DFT results

Q: What does PBEsol give for Ga2AgLiS4 [No. 121]?
A: The formation enthalpy is -0.77 eV per atom.